compound, case, method, remark, "log10 of the reaction probability per collision from the gas (300 °C, if the layer doesn't block it)"
bond-breaking step HCOOH* → COOH* + hydrogen adatom on molybdenum (110) with a preadsorbed CH₂CHCH₂ density of 2.7 nm⁻², 1.12 nm² cell, harmonic transition-state theory on r2SCAN+rVV10//rev-vdW-DF2, the same calculation in rev-vdW-DF2 missed its lab check on clean surfaces' barriers; any barrier to entering the layer is left out, 0.0